HSE06 run on Si vacancy with added H near the interface of HfO2/SiO2 on Si0.75Ge0.25(001) strained to Si, interface 1 (upper (001) face of Si0.75Ge0.25 under SiO2), 3.1 Å into Si0.75Ge0.25 (remark: one site in one model; the defect moves or rebonds away from this site; an unsure charge correction; not checked against measurements) finished: binding energy (positive if bound) relative to interstitial H 6.6 Å into the Si0.75Ge0.25 (Fermi level at the VBM of Si0.75Ge0.25) = 1.08 eV, binding energy (positive if bound) relative to interstitial H 6.6 Å into the Si0.75Ge0.25 (Fermi level at mid-gap of Si0.75Ge0.25) = 1.54 eV, binding energy (positive if bound) relative to interstitial H 6.6 Å into the Si0.75Ge0.25 (Fermi level at the CBM of Si0.75Ge0.25) = 1.17 eV